Computed values

Compound & Case & Functional & Remark & Ta 4f BE shift vs. TaF₅(g) (solid from E_F, gas from E_vac) [eV] & Ta 4f core-level shift relative to the mean binding energy inside the electrode [eV] \\
\hline
amorphous SiO2 between TaN(001) electrodes with 4.0 more O per nm² & Ta atom (bonded to 1 O at 1.97 Å and 5 N at 2.13 to 2.40 Å; in the electrode's outer plane) in a stack & LAK ΔSCF on r2SCAN geometries & atoms' shifts narrowly missed their lab check; one small model of the interface & -11.01 & 0.72 \\